Computed values

Ti3MoAl8 (Amm2); DFT-r2SCAN; ΔHf: -0.41 eV/atom